- Pb2PNbO6 (Pmm2): PBEsol E_form -1.77 eV/atom
- SnGeO4 (Pmn21), -2% biaxial strain in the (010) plane: SevenNet-0+D3(BJ) (machine-learned potential) strain energy Es 7.339 meV per atom, avg. in-plane stress (+ = tension) -5.324 GPa
- ordered NbAs0.25P0.75 (C2), biaxial ε∥ = -2%, (010) plane: PBEsol a 4.643 angstrom, unit cell dimension b 11.60 angstrom, lattice constant c 4.643 angstrom, density 7.168 g/cm3, mean distance to the closest neighbouring atom 2.506 angstrom, shortest Nb nearest-neighbour distance 2.495 angstrom
- shandite (Ni3Pb2S2): SevenNet-0 (machine-learned potential) E_form -0.32 eV/atom